{"formula": "PdNiGeSi", "sg": "Pmn21", "case": "(100) surface, 5.0 Å film", "xc": "DFT-PBE", "work function φ [eV]": 4.46}
{"formula": "TiVSi4", "sg": "P2/c, monoclinic", "case": "(001) facet, slab thickness = 4.1 Å", "xc": "revPBE", "work function φ [eV]": 3.58}
{"formula": "V2Al5", "sg": "P4/mbm, tetragonal", "case": "(100) facet, slab thickness = 9.0 Å", "xc": "DFT-PBEsol", "work function φ [eV]": 4.25}
{"formula": "MoPb2", "sg": "P6_422, hexagonal", "case": "(0001) facet, slab thickness = 10.1 Å", "xc": "revPBE", "work function φ [eV]": 3.26}